DFT results

LaY<sub>3</sub>Ag<sub>2</sub> (No. 123)
functional: r²SCAN
density of states within about 0.2 eV of the Fermi level: 1.043 states/eV per atom
Drude plasma energy (mean over directions): 3.641 eV
Drude plasma energy (in the basal plane): 4.038 eV
resistivity times mean free path, ρλ (mean over directions): 14.27 10⁻¹⁶ Ω m²
resistivity times mean free path, ρλ (in the basal plane): 11.61 10⁻¹⁶ Ω m²
resistivity times mean free path, ρλ (along c): 26.37 10⁻¹⁶ Ω m²

InSb (I4/m), on the lattice of InBi
functional: r²SCAN
remark: doubtful
density of states within about 0.2 eV of the Fermi level: 0.475 states/eV per atom

YPdZnGe2 (I-4m2)
functional: HSE06
density of states within about 0.2 eV of the Fermi level: 0.166 states/eV per atom
shear modulus (Hill average): 55.69 GPa
Young's modulus (Hill average): 142.3 GPa
elastic constant C11: 173.1 GPa
elastic constant C12: 59.68 GPa
elastic constant C13: 75.95 GPa

Mg3AuN (Pm-3m)
functional: rev-vdW-DF2
density of states within about 0.2 eV of the Fermi level: 0.264 states/eV per atom

V<sub>2</sub>WMo<sub>2</sub> (No. 166)
functional: OFR2
density of states within about 0.2 eV of the Fermi level: 0.583 states/eV per atom

Au<sub>2</sub>SnSTe<sub>2</sub> (No. 156)
functional: HSE06
density of states within about 0.2 eV of the Fermi level: 0.438 states/eV per atom

PtPdNi<sub>4</sub> (No. 216)
functional: PBEsol
density of states within about 0.2 eV of the Fermi level: 1.703 states/eV per atom
spin polarisation near the Fermi level: -73.07 %
shear modulus (Hill average): 84.17 GPa
Young's modulus (Hill average): 225.0 GPa
elastic constant C11: 322.5 GPa
elastic constant C12: 182.3 GPa

CaYS<sub>2</sub> (No. 123)
functional: vdW-DF3-opt2
density of states within about 0.2 eV of the Fermi level: 0.287 states/eV per atom
mean Fermi velocity: 7.944 10⁵ m/s

YMgGa (No. 186), under an applied pressure of 4 GPa
functional: WC
density of states within about 0.2 eV of the Fermi level: 0.630 states/eV per atom

Ti<sub>6</sub>AlSb<sub>2</sub> (No. 189)
functional: vdW-DF-C09
density of states within about 0.2 eV of the Fermi level: 0.484 states/eV per atom

2H-VTe<sub>2</sub>
functional: LDA
density of states within about 0.2 eV of the Fermi level: 0.785 states/eV per atom
spin polarisation near the Fermi level: -15.14 %
largest spin moment on one atom: 0.581 μB

CaLa<sub>2</sub>Te<sub>3</sub> (No. 164), +3.6% [0001]/[1-100] shear strain
functional: HSE06
density of states within about 0.2 eV of the Fermi level: 0.324 states/eV per atom
energy relative to the unstrained cell: 5.681 meV/atom
shear stress: 1.536 GPa

HfPtNiSi<sub>2</sub> (No. 119)
functional: PBEsol
density of states within about 0.2 eV of the Fermi level: 0.629 states/eV per atom

Ti<sub>6</sub>GeSi (No. 187)
functional: LDA (VWN)
density of states within about 0.2 eV of the Fermi level: 0.888 states/eV per atom

TiNiIrSn (No. 119)
functional: LDA+SOC
remark: doubtful: the average over energy may be far from the value at the Fermi level itself, and can even change the other way
density of states within about 0.2 eV of the Fermi level: 0.902 states/eV per atom

LuTiAl<sub>6</sub> (No. 187)
functional: PBEsol
density of states within about 0.2 eV of the Fermi level: 0.507 states/eV per atom
shear modulus (Hill average): 58.78 GPa
Young's modulus (Hill average): 146.2 GPa
elastic constant C11: 168.2 GPa
elastic constant C12: 51.53 GPa
elastic constant C13: 65.29 GPa

ScRh<sub>2</sub>NiB (No. 123), under biaxial strain of +3% in the (110) plane
functional: PBEsol
density of states within about 0.2 eV of the Fermi level: 0.068 states/eV per atom
energy relative to the unstrained cell: 24.05 meV/atom
mean in-plane stress, positive in tension: 9.718 GPa

Hf<sub>2</sub>NbN<sub>3</sub> (No. 71)
functional: HSE06
density of states within about 0.2 eV of the Fermi level: 0.248 states/eV per atom

Pd<sub>4</sub>Se (No. 114)
functional: r2SCAN+SOC
density of states within about 0.2 eV of the Fermi level: 0.464 states/eV per atom

CaCoMnGe<sub>2</sub> (No. 119), under biaxial strain of +1.5% in the (001) plane
functional: LDA
density of states within about 0.2 eV of the Fermi level: 0.717 states/eV per atom
spin polarisation near the Fermi level: -42.67 %
largest spin moment on one atom: 2.142 μB

Ti<sub>2</sub>GeAsTe<sub>2</sub> (No. 115), using the Ti<sub>2</sub>SiAsTe<sub>2</sub> cell parameters
functional: rVV10
density of states within about 0.2 eV of the Fermi level: 0.405 states/eV per atom

GeSi<sub>2</sub>C<sub>2</sub>Sn (No. 156), +3.6% [1-100]/[11-20] shear strain
functional: r2SCAN+D3(BJ)
density of states within about 0.2 eV of the Fermi level: 0.123 states/eV per atom
energy relative to the unstrained cell: 5.006 meV/atom
shear stress: 2.680 GPa

Ti<sub>6</sub>IrPd (No. 139)
functional: r2SCAN+SOC
density of states within about 0.2 eV of the Fermi level: 1.066 states/eV per atom

CaSc<sub>3</sub>N (No. 221)
functional: HSE06
density of states within about 0.2 eV of the Fermi level: 1.089 states/eV per atom
elastic constant C11: 53.26 GPa
elastic constant C12: 84.61 GPa
elastic constant C44: 52.97 GPa